Computed values

compound, space group, method, result
In₂TiCl₅, Cm, r2SCAN+U+rVV10, distance between the nearest titanium and chlorine atoms 2.32 angstrom; distance between the nearest indium and chlorine atoms 2.94 angstrom
TaF₅, P2₁/c, r2SCAN+rVV10, distance between the nearest tantalum and fluorine atoms 1.86 angstrom
KIn₂NpI₆, R3, r2SCAN+rVV10, distance between the nearest neptunium and iodine atoms 3.10 angstrom; distance between the nearest potassium and iodine atoms 3.41 angstrom; distance between the nearest indium and iodine atoms 3.42 angstrom
Mn₂Pd₉Ga, P4/mmm, r2SCAN, distance between the nearest palladium and gallium atoms 2.73 angstrom; minimum Pd–Pd interatomic distance 2.73 angstrom; distance between the nearest manganese and palladium atoms 2.75 angstrom
Sc₃NiSi₃, C2/m, r2SCAN, distance between the nearest nickel and silicon atoms 2.29 angstrom; minimum Si–Si interatomic distance 2.43 angstrom; distance between the nearest scandium and silicon atoms 2.73 angstrom
Y₆InAl₅, Immm, r2SCAN, distance between the nearest yttrium and aluminum atoms 3.12 angstrom; distance between the nearest yttrium and indium atoms 3.17 angstrom
Ba2SrCaPt, P4/mmm, r2SCAN, distance between the nearest calcium and platinum atoms 2.91 angstrom; distance between the nearest barium and platinum atoms 3.14 angstrom; distance between the nearest barium and strontium atoms 4.29 angstrom
LaNi₂GaAs, P4/nmm, r2SCAN, distance between the nearest nickel and arsenic atoms 2.36 angstrom; distance between the nearest nickel and gallium atoms 2.44 angstrom; distance between the nearest lanthanum and arsenic atoms 3.15 angstrom
Fr2RbHgF6, Fm-3m, r2SCAN, distance between the nearest mercury and fluorine atoms 2.18 angstrom; distance between the nearest rubidium and fluorine atoms 2.64 angstrom; distance between the nearest francium and fluorine atoms 3.42 angstrom
K₃La₂CeO₆, C2/m, r2SCAN+U, distance between the nearest cerium and oxygen atoms 2.43 angstrom; distance between the nearest lanthanum and oxygen atoms 2.46 angstrom; distance between the nearest potassium and oxygen atoms 2.85 angstrom
Zn₄Ga₅Al, P1̄, r2SCAN, minimum Ga–Ga interatomic distance 2.48 angstrom; distance between the nearest zinc and gallium atoms 2.53 angstrom; distance between the nearest zinc and aluminum atoms 2.54 angstrom
CaVSbO₆, P3̄1c, r2SCAN, distance between the nearest vanadium and oxygen atoms 1.88 angstrom; distance between the nearest antimony and oxygen atoms 1.98 angstrom; distance between the nearest calcium and oxygen atoms 2.40 angstrom
Tm₂Ni₂Al, Immm, r2SCAN, minimum Ni–Ni interatomic distance 2.47 angstrom; distance between the nearest nickel and aluminum atoms 2.50 angstrom; distance between the nearest thulium and nickel atoms 2.80 angstrom
Rb₂Cu₂PaTe₄, C2/m, r2SCAN+rVV10, distance between the nearest copper and tellurium atoms 2.63 angstrom; distance between the nearest protactinium and tellurium atoms 3.07 angstrom; distance between the nearest rubidium and tellurium atoms 3.58 angstrom
PtPS, P213, r2SCAN, distance between the nearest phosphorus and sulfur atoms 2.13 angstrom; distance between the nearest platinum and phosphorus atoms 2.38 angstrom
PdAsO₄, Pnc2, r2SCAN, distance between the nearest arsenic and oxygen atoms 1.83 angstrom; distance between the nearest palladium and oxygen atoms 1.97 angstrom
C₁₂H₁₀CuIN₆, P1̄, r2SCAN+rVV10, distance between the nearest nitrogen and hydrogen atoms 1.02 angstrom; distance between the nearest carbon and hydrogen atoms 1.08 angstrom; distance between the nearest carbon and nitrogen atoms 1.33 angstrom; distance between the nearest copper and nitrogen atoms 2.07 angstrom; distance between the nearest copper and iodine atoms 2.57 angstrom
C₆H₆LaNO₈S, P1̄, r2SCAN+rVV10, distance between the nearest lanthanum and oxygen atoms 2.43 angstrom
AgOs(PO₄)₂, C2/m, r2SCAN, distance between the nearest phosphorus and oxygen atoms 1.48 angstrom; distance between the nearest osmium and oxygen atoms 1.93 angstrom; distance between the nearest silver and oxygen atoms 2.17 angstrom
La₂Pt₃ZnSn₄, P4̄m2, r2SCAN, distance between the nearest platinum and tin atoms 2.62 angstrom; distance between the nearest zinc and tin atoms 2.70 angstrom; distance between the nearest lanthanum and tin atoms 3.45 angstrom
Rb₃TlCe₃Se₈, R3̄m, r2SCAN+rVV10, distance between the nearest cerium and selenium atoms 2.91 angstrom; distance between the nearest thallium and selenium atoms 2.95 angstrom; distance between the nearest rubidium and selenium atoms 3.43 angstrom
Cd(BF₄)Br, C2/m, r2SCAN+rVV10, distance between the nearest boron and fluorine atoms 1.39 angstrom; distance between the nearest cadmium and fluorine atoms 2.19 angstrom; distance between the nearest cadmium and bromine atoms 2.56 angstrom
Li₂RuO₃, C2/m, r2SCAN, distance between the nearest ruthenium and oxygen atoms 1.97 angstrom; distance between the nearest lithium and oxygen atoms 1.99 angstrom
Ba₃Ni₂Sb₄, C2/m, r2SCAN+rVV10, distance between the nearest nickel and antimony atoms 2.53 angstrom; distance between the nearest barium and antimony atoms 3.39 angstrom